Calculated properties

[PBEsol] AlBN₂ [Pmc2₁, No. 26], +1% uniaxial strain along [100]: volume per atom = 8.1 Å³ per atom